At the HSE06 level, Ga₄PBi₂Sb (P4̄2m) shows a calculated band gap Eg of 0.00 eV.

According to r2SCAN, an Al_{Mo} center in a sheet of MoTe₂ (1/12 substitution) has a total magnetization of the cell of 3 Bohr magnetons and a maximum local spin moment of 0.491 Bohr magnetons.

At the PBEsol level, a Ca_{Mg} center in TiMgF₆ (Fm3̄m) (1/8 substitution) shows a calculated maximum gap around the Fermi energy of 4.703 eV and a calculated HOMO-LUMO gap of 4.703 eV.

At the r2SCAN level, a (111)-cut slab of RhIr₃ (about 9 Å thick, with cobalt in place of the outermost rhodium) (remark: doubtful) shows an E_vac − EF of 5.43 eV.

At the PBEsol level, a (101)-cut slab of PtNb₂ (about 12 Å thick, with hafnium in place of the outermost niobium) shows a DOS near EF (about ±0.2 eV) of 1.081 states/eV per atom.

At the PBEsol level, a neutral O interstitial in YNi3Zn2 (Cmmm) (36-atom cell, from the pure elements) shows a defect formation enthalpy ΔHf of -1.44 eV.

According to r2SCAN, Zn₇AuY₂ (C222) has a DOS near EF (about ±0.4 eV) of 0.489 states/eV per atom.

At the HSE06 level, the (111) surface plane of SnCu₃ (Pm3̄m) (film thickness 11.0 Å) (remark: doubtful: it includes the strain energy of another functional's geometry) shows a surface energy σ of 0.76 J/m^2.

At the r2SCAN level, the (010) surface plane of Ni₃CoFe (Cmcm) (film thickness 17.3 Å) shows an E_vac − EF of 4.56 eV.

At the r2SCAN+D3(BJ)-ATM level, an Au_{Hg} center (site 3 of 5) in Hg₅CdTe₆ (P1) (1/10 substitution) shows a substitutional energy of 0.73 eV.

At the HISS level, Y4PdAg2Ga (R-3m) shows a DOS near EF (about ±0.2 eV) of 0.555 states/eV per atom.

At the r2SCAN level, an Au_{In}⁰ center in AlInAu₂Pd₂Ti₂ (P4̄m2) (32-atom supercell) shows a DOS near EF (about ±0.4 eV) of 0.590 states/eV per atom.